Simulation summary

## reaction H2O + SiF(OH)2(CH2SiH3) → SiH3(CH3) + SiF(OH)3 in aqueous solution, 1 M in pure H2O, no dissociation, no explicit solvent waters
LC-ωPBE-D3(BJ)/SMD//B3LYP-D4 results
remark: checked against only a few measurements
ΔG_rxn at 25 °C: -84.2 kJ/mol

## wurtzite GaN containing 33.3 at.% scandium relative to total cations, single-domain (0001) epitaxial film, +1% biaxial strain, alloy modeled by one Ga32Sc16N48 SQS
DFT-LDA results
remark: not checked against measurements
C11: 281 GPa
C12: 141 GPa
C13: 126 GPa
C33: 207 GPa
C44: 81 GPa